Calculated properties

| Crystal | System | Theory | Remark | Result |
|---|---|---|---|---|
| a-Zn0.8Al0.2O1.1 on top of GaN | - | r²SCAN | a learned potential made the glass | insulator density 4.559 g/cm³; insulator's optical permittivity 3.520 |
| film of tetragonal CuInS2(101) on tetragonal AgGaS2(101) | - | r2SCAN+rVV10 with HSE06 band edges | not checked against measurements | valence offset (film less substrate) 0.55 eV; conduction offset (film less substrate) -0.53 eV |
| Fm-3m Ir(111) on C2/c Nb2O5(100) | - | r2SCAN+rVV10 | this method failed a lab check: work of separation | work of separation 1.69 J/m² |
| MoB in contact with InAlAs2(001) | - | r2SCAN with HSE06 band edges | this method failed its lab check | electron barrier 0.62 eV; hole barrier 0.74 eV |
| cubic Mo3Si(110) on top of bixbyite Lu2O3(110) | - | r2SCAN+rVV10 | - | shortest distance across 1.99 Å; interface dipole 1.91 eV |
| tetragonal MgSiAs2(110) on top of tetragonal ZnSnP2(110) | - | r2SCAN+rVV10 | - | work of separation 1.08 J/m²; shortest distance across 2.27 Å; interface dipole -0.26 eV |
| Cu(001) on a B-terminated Mo2B(001) substrate | - | r2SCAN+rVV10 | - | work of separation 3.54 J/m²; work of adhesion (at most twice the metal's surface energy) 3.54 J/m²; contact angle 41 degrees; spacing 1.28 Å |
| Zr5Si3 in contact with Si(111), with segregated Sn | - | r²SCAN | - | interface energy 0.96 J/m² |
| TiZn2 in contact with AlSb(001) | - | r²SCAN | - | interface energy 0.78 J/m² |
| film of cubic Ge(110) on tetragonal AlInP2(112) [zincblende (110)], fit 2 | - | HSE | not checked against measurements | valence offset (film less substrate) 1.19 eV; conduction offset (film less substrate) -0.28 eV |
| In on the shared Ge/Si sublattice at the interface of NiSi0.5Ge0.5(010) with Si0.5Ge0.5(001) | 0.81 × 10¹⁴ atoms per square centimeter | r²SCAN | the Fermi level reaches a band edge; an idealized interface; this method failed its lab check | shift of the electron barrier (doped less clean) 0.01 eV |
| Cmcm ZrTe5(021) on Cmc21 Ge2ON2(100) | - | r2SCAN+rVV10 with HSE06 band edges | this method failed a lab check: a barrier's change between two metals on one substrate | electron barrier 1.76 eV; hole barrier 2.69 eV |
| rhombohedral Ti8C5(01-12) on top of tetragonal FePt(001) | - | r2SCAN+rVV10 | - | work of separation 3.83 J/m²; shortest distance across 2.18 Å; contact potential -1.52 eV |
| Au(111) on a PbF2(110) substrate | - | r2SCAN+rVV10 | - | spacing 2.90 Å |
| film of cubic MnSe(100) on orthorhombic CdP2(100) | - | r2SCAN+rVV10 with HSE06 band edges | - | valence offset (film less substrate) 0.24 eV; conduction offset (film less substrate) 0.32 eV |
| hexagonal InN(11-20) on top of orthorhombic Sr2In2O5(100) | - | r2SCAN+rVV10 | - | shortest distance across 2.01 Å; interface dipole -0.13 eV |